compound	case	functional	remark	result
β-silicon nitride	N-site C (C_{N}), uncharged defect, N sublattice (2c, on the C_3 axis), 1 electron unpaired, orientation-averaged	r2SCAN + T-matrix and Boltzmann transport	this method missed its lab check; leaves out scattering by the defect's spin or reorientation; this method makes the pure crystal's conductivity far too high	κ_L at 300 K with 1 × 10¹⁷ defects/cm³ 205 W/(m K); 300 K lattice thermal conductivity at a defect density of 1E18 cm-3 205 W/(m K); κ_L at 300 K with 1 × 10¹⁹ defects/cm³ 202 W/(m K); κ_L at 300 K with 1 × 10²⁰ defects/cm³ 180 W/(m K); phonon heat conductivity for 1 × 10²¹ defects per cubic centimeter at 300 K 110 W/(m K)
2H-tungsten disulphide	W-site As (As_{W})	DD-RSH-CAM	this method missed its lab check on levels	ZPL energy for electron capture by the 0 charge state 1.24 eV; relaxation energy E_rel (electron capture, initial charge 0) 0.03 eV; peak emission energy E_em for electron capture at charge 0 (if radiative) 1.21 eV; emission linewidth at 300 K for electron capture by the 0 charge state 0.09 eV
gaseous SeEtCl⁺	doublet, cation of: chloro(ethyl)selenium	ωB97X-D3(BJ)	-	Se partial atomic charge (Hirshfeld) 0.58 e; Hirshfeld (stockholder) charge of the coordinated ethyl group 0.26 e; Cl partial atomic charge (Hirshfeld) 0.17 e; Hirshfeld spin on Se 0.74; Hirshfeld spin population of the C2H5 ligand 0.07; Hirshfeld spin on Cl 0.19
8-formula-unit perovskite SrHfO3 cell containing 1 Al in place of Hf and 1 H on interstitial sites	most favorable arrangement found, cell and ions relaxed, space group P1, referred to pseudo-cubic axes a ≤ b ≤ c	DFT (PBEsol)	not checked against measurements; the cell is polar, so this may be a frozen ferroelectric's response; includes local shifts around the defects	ionic contribution to the polarization based on formal charges 2.6 μC/cm2